First-principles data

[v2-sregTM] Ni2YB2 (Fddd): calculated band gap = 0.00 eV
[mBEEF] V3Pb4O10 (I4/mmm): net magnetic moment = 0.18 μB per atom
[HSE] CuNpSe2 (P2_1/c): largest spin moment on one atom = 3.696 μB
[r2SCAN+D3(BJ)] V3Te2Se4 (Cm), -1% uniaxial strain along [010]: volume = 21.2 Å³ per atom
[GGA-PBEsol] SrRu2Ga5 (Immm), +3% shear strain between [010] and [100]: calculated band gap = 0.00 eV
[SevenNet-l3i5 (machine-learned potential)] Cu2PdF5 (C2/m) (remark: without LO-TO splitting): highest zone-center phonon frequency = 525 cm⁻¹
[GGA-PBEsol] CuAl2-type FeGe2, -0.75% strain applied along the [001] axis: volume = 13.7 Å³ per atom
[PBEsol+D3] AlGa3P2As2 (Fmm2), (100) plane strained biaxially by +0.5%: energy relative to the unstrained cell = 0.557 meV/atom, mean in-plane stress, positive in tension = 0.835 GPa